Computed values

When the (11-20) surface of hexagonal NbHfC2 (P-6m2) (8.0 Å thick film) is calculated with r2SCAN meta-GGA, the mean distance to the closest neighbouring atom is 2.168 angstrom, the vertical distance between the film's topmost and bottommost nuclei is 6.402 angstrom and the separation of the closest pair of atoms is 2.071 angstrom.
We ran DFT (PBE) on the (11-20) surface of trigonal FeMnTe2 (P-3m1) (6.2 Å thick film) and found that its mean distance to the closest neighbouring atom is 2.578 angstrom, its vertical distance between the film's topmost and bottommost nuclei is 4.371 angstrom and its separation of the closest pair of atoms is 2.488 angstrom.
When the (100) surface of NbO2 (C2/m) (6.1 Å film) is calculated with r2SCAN meta-GGA, the mean distance to the closest neighbouring atom is 1.908 angstrom, the vertical distance between the film's topmost and bottommost nuclei is 5.831 angstrom and the separation of the closest pair of atoms is 1.787 angstrom.
We ran DFT (PBEsol) on the (10-10) surface of TaN (P-62m) (16.5 Å film) and found that its mean distance to the closest neighbouring atom is 2.073 angstrom, its vertical distance between the film's topmost and bottommost nuclei is 14.59 angstrom and its separation of the closest pair of atoms is 2.033 angstrom.
When the (1 0 0) surface of rhombohedral Hf5C2N3 (R-3m) (8.4 Å thick film) is calculated with DFT (PBE), the mean distance to the closest neighbouring atom is 2.142 angstrom, the vertical distance between the film's topmost and bottommost nuclei is 7.381 angstrom and the separation of the closest pair of atoms is 2.004 angstrom.
When a freestanding sheet of silicon is calculated with DFT (PBEsol), the mean distance to the closest neighbouring atom is 2.243 angstrom, the separation of the outermost nuclei along the surface normal is 0.000 angstrom and the mean Si–neighbor distance (3 nearest neighbors) is 2.243 angstrom.
When the (100) surface of TiFe3Co2 (Cmmm) (8.0 Å film) is calculated with DFT (PBE) (remark: doubtful), the mean distance to the closest neighbouring atom is 2.456 angstrom, the vertical distance between the film's topmost and bottommost nuclei is 6.338 angstrom and the separation of the closest pair of atoms is 2.417 angstrom.
When the (0 0 1) surface of monoclinic Ni2Fe (P2/m) (12.1 Å thick film) is calculated with DFT (PBEsol), the mean distance to the closest neighbouring atom is 2.437 angstrom, the vertical distance between the film's topmost and bottommost nuclei is 10.09 angstrom and the separation of the closest pair of atoms is 2.414 angstrom.
We ran DFT (PBEsol) on the (0 0 1) surface of anatase iridium oxide (I4_1/amd) (9.6 Å thick film) and found that its mean distance to the closest neighbouring atom is 1.967 angstrom, its vertical distance between the film's topmost and bottommost nuclei is 7.703 angstrom and its separation of the closest pair of atoms is 1.957 angstrom.
When the (0001) surface of W4Cr (R-3m) (13.5 Å film) is calculated with DFT (PBE), the mean distance to the closest neighbouring atom is 2.617 angstrom, the vertical distance between the film's topmost and bottommost nuclei is 12.24 angstrom and the separation of the closest pair of atoms is 2.479 angstrom.
When the (1 0 0) surface of marcasite-type ruthenium diphosphide (Pnnm) (10.2 Å thick film) is calculated with DFT (PBEsol), the mean distance to the closest neighbouring atom is 2.250 angstrom, the vertical distance between the film's topmost and bottommost nuclei is 9.250 angstrom and the separation of the closest pair of atoms is 2.211 angstrom.
We ran DFT-LDA on a (110) thin film of TiRu (~9 Å thick, outermost Ru replaced by Ni) and found that its mean distance to the closest neighbouring atom is 2.492 angstrom, its separation of the outermost nuclei along the surface normal is 6.358 angstrom and its nearest-neighbour distance from a substitution site to the rest of the slab is 2.417 angstrom.